DFT-r2SCAN gives Ce-doped polar orthorhombic Hf₀.₅Zr₀.₅O₂ (Pca2₁) with Ce on 6.25% of cation sites ((001) film, +1% biaxial strain, Hf₁₅Zr₁₅Ce₂O₆₄ SQS cell, homogeneous polarization switching via the tetragonal phase) (remark: not checked against measurements; the tetragonal structure is no minimum here, so the path may pass by others) a ΔE_sw (switching barrier) of 53.4 meV per formula unit, an energy of the switched state referenced to the as-built state, dopants staying on the same sites of 2.9 meV per formula unit and a half the switched polarization along c of 45.4 μC/cm2.

DFT (LDA) predicts that wurtzite AlN with Gd on 41.7% of the cation sites (stress-free, one quasi-random Al28Gd20N48 cell, lowest unconstrained path found for polarization reversal in 48 formula units) (remark: not checked against measurements) has a ΔE_sw (switching barrier) of 35.5 meV per formula unit.